Computed values

At the rVV10 level, a (101)-oriented TaCu surface (P4/nmm) (10.4 Å thick) shows a density of states within about 0.2 eV of the Fermi level of 0.804 states/eV per atom. According to DFT-PBEsol, a neutral lead vacancy defect (Vac_Pb) (site 6 of 7) in Pb7SnSe3Te5 (P1) (32-atom simulation cell) has a mean outward shift of the defect site's first shell of neighbours of -0.034 Å and a largest shift of a host atom of 0.234 Å. According to BEEF-vdW, a (101)-oriented PuTe2 surface (P4/nmm) (7.8 Å thick) (remark: doubtful: it includes the strain energy of another functional's geometry) has a surface energy of 0.50 J/m². According to r²SCAN+D3(BJ), Bi4Te3S3 (Pmn2_1) has a formation energy of -0.30 eV per atom. At the DFT-PBEsol level, a neutral S-on-Se antisite (site 2 of 2) in CdZn7S6Se2 (P3m1) (48-atom cell) shows a computed widest gap near the Fermi level of 1.335 eV and a computed gap between filled and empty levels of 1.335 eV. At the DFT-PBEsol level, Cu2FeGeSe4 (Fmm2) shows a lattice constant a of 7.814 Å, a lattice constant b of 7.823 Å and a lattice constant c of 10.97 Å. According to DFT (LDA), SnSTe (Pmc2_1) has a formation energy of -0.27 eV per atom. At the r²SCAN+rVV10 level, a lead atom occupying an indium lattice site (Pb_In) (site 2 of 2) in CdIn2Se4 (Fmm2) (sublattice concentration 1/8) shows a substitution energy of 1.47 eV. At the r²SCAN+D3(BJ) level, Cu8LiZn5 (C2/m) shows a density of states within about 0.4 eV of the Fermi level of 0.258 states/eV per atom. According to PET-OMat-S+D3(BJ) (machine-learned potential), Cd3HgSe2Te2 (Amm2) has a formation energy of -0.36 eV per atom. At the DFT-r2SCAN level, the (101) surface of Hf4NiAl (P4/mcc) (4.1 Å film) shows a work function of 3.76 eV. According to DFT-PBEsol, Ta2RuNi5 (Cmmm) has a transverse speed of sound in a polycrystal of 3.100 km/s and an elastic Debye temperature of 445.8 K.